Simulation summary

We ran DFT-r2SCAN on monoclinic Sr2Pt2Au in C2/c and found that its volume is 23.7 Å³/atom.

We ran r²SCAN+rVV10 on monoclinic Tl3AgTe2Se6 in C2/m and found that its volume is 27.0 Å³/atom.

We ran DFT-r2SCAN on cubic Sr3Ru4Sn4 in I-43m and found that its volume is 24.3 Å³/atom.

We ran r²SCAN+rVV10 on tetragonal NaCeSe4 in P4/nbm and found that its volume is 25.1 Å³/atom.